DFT results

Sr2HfBiO6 [P21/c] | HSE06 (remark: doubtful: a missing or small moment may come from starting with too little spin, or none) | DOS near EF (about ±0.4 eV) 0.202 states/eV per atom
VCoSi(001) slab [Pnma], 10.1 Å thick film | r2SCAN | γ_surf 3.25 J/m²
Zr2PdNi3In2 [P-4m2], neutral Zr-on-In antisite, 32-atom cell | r2SCAN | DOS near EF (about ±0.4 eV) 0.645 states/eV per atom
indium monoarsenide [P42/mnm], neutral indium monovacancy (VIn), in the indium-rich limit, using a cell of 32 atoms | SOGGA (remark: doubtful) | formation enthalpy 3.24 eV
In8Ga4Sb5P7 [C2] | r2SCAN+rVV10 | V/N 27.0 Å^3/atom
chalcopyrite zinc germanium diarsenide [I-42d] | r2SCAN+SOC | calculated widest DOS gap near the Fermi level EF 0.531 eV | calculated E_gap (HOMO-LUMO) 0.531 eV [experiment: band gap 1.15 eV]
TiMo3Se3Te5 [P1] | r2SCAN+rVV10 | lattice constant a 3.489 Å | b 6.063 Å | c 14.08 Å
La2GeS5 [Pbam], neutral sulfur self-interstitial (S(i)), vs. pure elements, 32 atoms/cell | r2SCAN-L (remark: doubtful: it includes the strain energy of another functional's geometry) | formation enthalpy 1.30 eV
Mg3Be3NiO8 [C2/m] | HSE06 | Mg–neighbour distance averaged over the 6 closest atoms 1.998 Å | Be–neighbour distance averaged over the 6 closest atoms 1.946 Å
Ra2Si [Fm-3m] | HSE12 | calculated widest DOS gap near the Fermi level EF 0.357 eV | calculated E_gap (HOMO-LUMO) 0.357 eV
Y2Ni3(110) slab [Cmce], 4.4 Å thick film | HSE06 | calculated band gap 0.00 eV
YNiF5(110) slab [C2/c], 10.1 Å thick film | LDA+U (remark: not the ground state) | E_vac − E_CBM 5.32 eV